Simulation summary

formula; space group; method; remark; result; lab value
Cr2TeO6; P42/mnm; r2SCAN+DMFT at 600 K with no U on the anions; -; "photon energy at which an insulator's absorption reaches 5 per μm by DMFT 2.4 eV; solar absorptance of an insulator's 200 nm film by DMFT 36 %; absorption coefficient at 633 nm by DMFT 2.8 per μm; reflectance at 633 nm by DMFT 18 %; gap of the paramagnet in DMFT's optics 1.2 eV"; -
Mg3Mn5O4(BO3)4; P1; PBEsol+DMFT at 600 K with no U on the anions; -; "photon energy at which an insulator's absorption reaches 5 per μm by DMFT 3.0 eV; absorption coefficient at 633 nm by DMFT 1.4 per μm; reflectance at 633 nm by DMFT 12 %; gap of the paramagnet in DMFT's optics 1.7 eV; solar absorptance of an insulator's 200 nm film by DMFT 17 %"; -
alpha-VO(SO4); P4/n; r2SCAN+DMFT at 600 K with no U on the anions; -; "photon energy at which an insulator's absorption reaches 5 per μm by DMFT 4.4 eV; solar absorptance of a 200 nm film by DMFT 7 %; absorption coefficient at 633 nm by DMFT 0.5 per μm; reflectance at 633 nm by DMFT 11 %; gap of the paramagnet in DMFT's optics 1.3 eV"; -
orthoferrite SmFeO3; -; PBEsol+DMFT at 600 K with no U on the anions; 4f levels left out; "photon energy at which an insulator's absorption reaches 5 per μm by DMFT 3.4 eV; absorption coefficient at 633 nm by DMFT 0.0 per μm; reflectance at 633 nm by DMFT 15 %; gap of the paramagnet in DMFT's optics 2.2 eV; solar absorptance of a 200 nm film by DMFT 8 %"; optical gap = 2.06 eV
monoclinic Nb3O8V3; P21; r2SCAN+DMFT at 600 K with no U on the anions; -; "photon energy at which an insulator's absorption reaches 5 per μm by DMFT 1.1 eV; solar absorptance of an insulator's 200 nm film by DMFT 80 %; absorption coefficient at 633 nm by DMFT 20.8 per μm; reflectance at 633 nm by DMFT 32 %"; -
tetragonal CrGaMgO4; P4122; r2SCAN+DMFT at 600 K with no U on the anions; -; "photon energy at which an insulator's absorption reaches 5 per μm by DMFT 3.2 eV; solar absorptance of a 200 nm film by DMFT 9 %; absorption coefficient at 633 nm by DMFT 0.1 per μm; reflectance at 633 nm by DMFT 13 %; gap of the paramagnet in DMFT's optics 1.8 eV"; -
NiV(PO4)2; P21/m; r2SCAN+DMFT at 600 K with no U on the anions; -; "photon energy at which an insulator's absorption reaches 5 per μm by DMFT 2.5 eV; solar absorptance of an insulator's 200 nm film by DMFT 31 %; absorption coefficient at 633 nm by DMFT 1.1 per μm; reflectance at 633 nm by DMFT 13 %"; -
FeAuO2; P41212; PBEsol+DMFT at 600 K with no U on the anions; -; "photon energy at which an insulator's absorption reaches 5 per μm by DMFT 2.8 eV; absorption coefficient at 633 nm by DMFT 0.0 per μm; reflectance at 633 nm by DMFT 17 %; gap of the paramagnet in DMFT's optics 2.0 eV; solar absorptance of an insulator's 200 nm film by DMFT 21 %"; -